crystal  space group  system  method  remark  result  experiment
Sc-Zr-In compound ScZrIn  #194  (10$\bar{1}$0) face, thickness t = 4.3 Å  r2SCAN  -  electron work function 3.5 eV  -
Au-Cu-Sn compound Au$_4$CuSn$_3$  #187  -  r2SCAN  -  a-axis lattice constant 4.194 angstrom; c 11.28 angstrom  -
potassium zinc antimonide (KZnSb)  #187  (11$\bar{2}$0) face, thickness t = 6.7 Å  optPBE-vdW  -  electron affinity (EA) 3.3 eV  -
strontium bismuth oxide (SrBi$_2$O$_6$)  #162  Nb at the Bi position, with 25% niobium  HSE06  -  theoretical largest energy gap near the Fermi level 2.831 eV; theoretical electronic gap between occupied and empty levels 2.831 eV  undoped SrBi2O6 (P-31m): optical gap 1.93 eV (diffuse reflectance)
Mo$_2$WSe$_4$Te$_2$  #8  two-dimensional structure, N = 2 layers  r2SCAN  doubtful  electron affinity (EA) 4.6 eV  -
Ni-Ag-Cu compound NiAgCu$_4$  #164  (10$\bar{1}$0) face, thickness t = 6.7 Å  HSE06  doubtful  density of states N(E) averaged over approximately E$_F$ ± 0.2 eV 0.233 states/eV per atom  -
Mn-Fe compound Mn$_2$Fe$_3$  #12  (100) face, thickness t = 17.2 Å  PBEsol  -  electron work function 4.2 eV  -
ordered BaSe$_{0.5}$Te$_{0.5}$  #123  (110) face, thickness t = 6.8 Å  r2SCAN  -  electron affinity (EA) 2.1 eV  -
Ti-Fe-Al compound TiFe$_2$Al$_5$  #139  (100) face, thickness t = 7.8 Å  HSE12s  -  density of states N(E) averaged over approximately E$_F$ ± 0.2 eV 0.311 states/eV per atom; spin polarization P close to the Fermi level -14.25 %; largest local magnetic moment (spin contribution) 3.026 μ_B  -
WO$_2$Cl$_2$ (tungsten dichloride dioxide)  #9  two-dimensional structure, N = 2 layers  rVV10  doubtful  reciprocal of the direction-averaged inverse hole effective mass 1.976 m0  -
Nb$_2$CSe$_2$  #166  two-dimensional structure, N = 2 layers  HSE06+D3(BJ)  doubtful: the differences between the cells may be largely numerical noise or rounding  electron work function 5.1 eV  -
ordered Na$_{0.25}$Li$_{0.75}$N$_3$  #12  -  BLYP+D3  doubtful: it includes the strain energy of another functional's geometry  E$_f$ -0.3 eV/atom  -
YMn8Fe4  Immm  Cr substituting for Mn (14-fold site), 1 in 16  PBEsol  doubtful  density of states N(E) averaged over approximately E$_F$ ± 0.4 eV 1.259 states/eV per atom; spin polarization P close to the Fermi level -3.27 %; net spin magnetic moment per cell 1.226 μ_B; largest local magnetic moment (spin contribution) 1.823 μ_B  -
Sr-Rh-Zn compound Sr$_2$Rh$_5$Zn$_5$  #47  neutral B interstitial, 24-atom supercell, referenced to the pure elements  r2SCAN  -  ΔE$_f$ 0.3 eV  -
CuBC$_4$N$_4$ (copper(I) tetracyanoborate)  #215  Bi at the C position, substitution level 1/16  LDA  doubtful  net spin magnetic moment per cell 0.333 μ_B; largest local magnetic moment (spin contribution) 0.115 μ_B  -
Mg3Te2Se  Immm  -  HSE06  -  aggregate shear-wave velocity V$_S$ 2.784 km s⁻¹; Debye characteristic temperature from elastic data 317.5 K  -
Zr-Ru-Li compound Zr$_3$RuLi$_2$  #123  -  PET-OMAD-S (machine-learned potential)  -  cell volume per atom 18 A^3/atom  -
orange mercuric iodide  #141  two-dimensional structure, N = 2 layers  LDA  -  electron affinity (EA) 4.7 eV  -
niobium titanium carbide (NbTi$_5$C$_6$)  #164  Mg at the Ti position (site 1 of 3), substitution level 1/20  PBEsol  -  energy of substitution 4.5 eV  -
Zr-Ag-Al compound ZrAgAl  #189  (10$\bar{1}$0) face, thickness t = 5.9 Å  HSE06  -  electron work function 3.7 eV  -
ordered Cd$_{0.5}$Zn$_{0.5}$Se$_{0.5}$Te$_{0.5}$  #24  P at the Se position (site 2 of 2), substitution level 1/8  r²SCAN+D4  -  energy of substitution 1.9 eV  -
Ti-Pt-Co-Cu compound Ti$_2$Pt$_2$CoCu$_3$  #6  -  HSE06  -  theoretical band gap 0.0 eV  -
Nb-Co-Sn compound Nb$_2$Co$_3$Sn  -  thin film exposing the (10$\bar{1}$0) face, thickness: approx. 9 Å, indexing: ordered cell, substitution: Pt for outermost Co  PBEsol  -  electron work function 4.7 eV  -
ordered Mg$_{0.2}$Cd$_{0.8}$S$_{0.6}$Te$_{0.4}$  #119  (100) face, thickness t = 6.5 Å  PET-OMat-S+D3(BJ) (machine-learned potential)  -  surface energy 0.5 J m-2  -